Computed values

MoVTa₁₀ (C2/m, no. 12) / DFT-PBEsol / cell volume per atom 17.1 Å³/atom
CClN (Pmmn, no. 59) / G0W0+BSE / RI at 589 nm (incl. excitons) 1.582
Al₂Ga₂Sr₂TeS₇ (Cm, no. 8) / DFT-HSE06 (remark: doubtful: it includes the strain energy of another functional's geometry) / energy of mixing ΔE_mix (reference states: SrGaAlTe₄ and SrGaAlS₄, both in space group P4/nbm) 20.85 meV per atom
Co2P2SeS (P21) / DFT-PBEsol / static dielectric constant ε0 28.8